{"compound": "bare TiN(100) compared with a-Si3N4 terminated by 4.3 NH2 and 4.3 NH groups per nm²", "system": "initial uptake of RuO4 after the inhibitor pyrrole (100 Pa; a full layer wherever it stays), precursor at 10 Pa", "method": "transition-state theory on rev-vdW-DF2//r2SCAN+rVV10 (no better than guessing on published processes)", "remark": "this method missed its lab check on sticking probabilities; first steps on ideal surfaces, not a film's selectivity; one patch of a glass that a learned potential made; the limits are for a further step that takes 1 s or no time; the slab has a lower form; this approach missed its lab check on selectivity; uptake on Si3N4 is rough; uptake on TiN(100) may be too high", "lower-bound log₁₀ uptake-rate ratio, TiN(100)/Si3N4, at 350 °C": 7.8, "log10 of the TiN(100)/Si3N4 uptake rate ratio, upper limit, at 350 °C": 10.1}